Calculated properties

[r²SCAN] CdBr (I4/mmm): electronic permittivity by r2SCAN = 5.62
[r²SCAN] Li3SbO4 (P2/c): electronic permittivity by r2SCAN = 3.28